Within DFT (r2SCAN), HfTiSi (space group P4/nmm) is found to have a formation energy of -0.4 eV/atom.